DFT results

## CrPd8 in I4/mmm, (100) surface, 16.4 Å film
PBEsol results
remark: not the ground state
mean distance to the nearest neighbour: 2.677 Å
distance between the film's outermost nuclei: 14.89 Å
shortest distance between two atoms: 2.639 Å

## Cd3Zn3S4Se2 in P-4m2, no. 115, neutral sulfur vacancy (site 2 of 2), 24-atom simulation cell, with respect to the elemental phases
PBEsol results
defect formation energy: 2.77 eV

## MoN in P3m1, Sc substituting for Mo, 1 in 18
PBEsol results
substitution energy: -3.40 eV

## HgZn2Se3 in P3m1, no. 156, substitutional indium on the zinc site (site 4 of 4), 1-in-12 replacement
r²SCAN+rVV10 results
remark: doubtful
substitution energy: 1.07 eV

## HfGeO4 in C2/c, Bi substituting for Hf, 1 in 4
PBEsol results
remark: doubtful: it relaxed to a cell whose proportions differ from the given one's by over 8%
net spin moment of the cell: 0.354 μB
largest spin moment on one atom: 0.072 μB

## K2MgC2O6 in R-3m, no. 166, neutral carbon vacancy, 33 atoms/cell
GAM results
net spin moment of the cell: 4 μB
largest spin moment on one atom: 1.235 μB

## HfZr3Pd4Ge4 in Pm, no. 6
PET-OMat-S+D3(BJ) (machine-learned potential) results
energy of formation: -0.94 eV per atom

## Mg8Rh2Au in P-1, no. 2, neutral nitrogen at an interstitial site, 33-atom simulation cell, with respect to the elemental phases
PBEsol results
defect formation energy: -0.31 eV

## CdHg4As2I4 in P21, no. 4, neutral mercury-on-cadmium antisite, 44 atoms/cell
r2SCAN results
mean outward shift of the defect site's first shell of neighbours: 0.021 Å
largest shift of a host atom: 0.040 Å

## ZrPd3Ge2 in Pmc21, no. 26, substitutional titanium on the zirconium site, 1-in-4 replacement
MS0 results
remark: doubtful: it includes the strain energy of another functional's geometry
substitution energy: 0.57 eV

## Sc5HfN6 in C2/m
r²SCAN+SOC results
density of states within about 0.4 eV of the Fermi level: 0.124 states/eV per atom

## Ir2CoGa4 in R-3m, no. 166, neutral iridium-on-gallium antisite (11-fold site), 28-atom simulation cell, with respect to the elemental phases
PBEsol results
defect formation energy: 1.58 eV